DFT-r2SCAN run on Cd2 Mg1 S6 Zn3 (space group #156) finished: unit-cell parameter a = 3.944 Å, c-axis length = 19.53 Å
DFT-r2SCAN run on Rb1 Sc1 Te2 (space group #194), neutral interstitial Rb (Rb_i), 32-atom cell, chemical potentials of the pure elements finished: formation energy E_f = 1.42 eV
DFT-r2SCAN run on Ba1 Sr2 Zn1 (space group #123), (110) facet, 11.2 Å thick finished: electronic DOS in a window of about ±0.2 eV centered on the Fermi energy = 1.213 states/eV per atom
DD-RSH-CAM run on ordered In0.5Ga0.375Al0.125P (space group #6) finished: computed widest DOS gap near the Fermi level EF = 1.831 eV, computed energy gap between occupied and unoccupied states = 1.831 eV
DFT-r2SCAN run on La9 Mg1 Sn2 (space group #123), neutral La vacancy defect (Vac_La) (site 4 of 4), 24-atom simulation cell finished: mean outward displacement of first-shell atoms from the defect site = -0.050 Å, maximum host-atom displacement Δr_max = 0.268 Å
r2SCAN+rVV10 run on Mn1 S4 Sc2 (space group #227), neutral S vacancy defect (Vac_S), 28-atom cell, chemical potentials of the pure elements (remark: not the ground state) finished: formation energy E_f = 5.19 eV
rVV10 run on As1 Br1 Cd1 Hg1 (space group #51), 2D form, 1L finished: EA = 4.57 eV
DFT-r2SCAN run on ordered Hf0.5Ti1.5CN (space group #99) finished: electronic DOS in a window of about ±0.2 eV centered on the Fermi energy = 0.268 states/eV per atom
DFT-r2SCAN run on Sr2CoOsO6 (space group I4/m), (100) surface, 11.0 Å film (remark: doubtful: the run may have ended in a false, metastable or unconverged electronic or spin state) finished: EA = 4.54 eV
optB86b-vdW run on Cu2 Mo1 Se4 (space group #121), 2D form, 1L (remark: doubtful: it includes the strain energy of another functional's geometry) finished: E_f = -0.20 eV atom⁻¹
optPBE-vdW run on Ca1 Cs2 I4 (space group #139) finished: effective mass of electrons = 0.35 m_e
rev-vdW-DF2 run on BiSF (space group P3m1), sheet, 1 layer finished: cleavage energy = 0.34 J/m^2
BEEF-vdW run on ordered TiTa0.25Nb0.75C2 (space group #12), neutral antisite Nb on the Ti sublattice (Nb_Ti) (site 2 of 2), 48-atom cell, chemical potentials of the pure elements (remark: doubtful: it includes the strain energy of another functional's geometry) finished: formation energy E_f = 0.67 eV
DFT-PBEsol run on Cr1 Rh2 (space group #141) (remark: without LO-TO splitting) finished: top zone-centre optical mode = 262 cm-1
PBEsol+D3(BJ) run on Na3SeH (space group Pm-3m) finished: Voigt–Reuss–Hill shear modulus = 26.77 GPa, aggregate Young's modulus Y (VRH) = 63.59 GPa, C11 = 72.11 GPa, C12 = 14.87 GPa, C44 = 25.60 GPa, Poisson's ratio νH in the Hill approximation = 0.188
r2SCAN+SOC run on Cd2HgS2Se (space group Cmc21) (remark: doubtful: it includes the strain energy of another functional's geometry) finished: E_f = -0.62 eV atom⁻¹
r2SCAN+SOC run on C8 Hf2 Nb2 Ta3 Ti1 (space group #1) (remark: doubtful: it includes the strain energy of another functional's geometry) finished: ΔE_mix vs. C2/m HfNbTi2C4 and C2/m HfNbTa2C4 = -13.02 meV per atom
DFT-PBEsol run on Au3 Se4 Ta1 (space group #215), Mg-on-Au substitution (Mg_Au), site fraction 1/12 finished: computed widest DOS gap near the Fermi level EF = 0.293 eV, computed energy gap between occupied and unoccupied states = 0.000 eV
v2-sregTM run on Pd9Cu2Bi (space group P4/mmm) finished: electronic DOS in a window of about ±0.4 eV centered on the Fermi energy = 0.828 states/eV per atom
DFT (LDA) run on ordered CoGe0.625Si0.375 (space group #146) finished: electronic DOS in a window of about ±0.4 eV centered on the Fermi energy = 0.551 states/eV per atom
rVV10 run on Mo1 S1 Te1 (space group #156), I-on-S substitution (I_S) (site 1 of 3), site fraction 1/12 finished: substitutional energy = 1.38 eV
r2SCAN+D3(BJ) run on Bi2 Sb4 Se3 Te6 (space group #1), S-on-Se substitution (S_Se) (next to 1 Bi and 5 Sb), site fraction 1/6 finished: computed widest DOS gap near the Fermi level EF = 0.338 eV, computed energy gap between occupied and unoccupied states = 0.338 eV
PET-OMat-S (machine-learned potential) run on Ba1 Hg1 Mg1 N1 Sr1 (space group #47) finished: ω_max(Γ) of the simulation cell = 523.3 cm-1
DFT-r2SCAN run on Ca4 Mg1 (space group #87), (110) facet, 20.3 Å thick finished: electronic DOS in a window of about ±0.2 eV centered on the Fermi energy = 1.194 states/eV per atom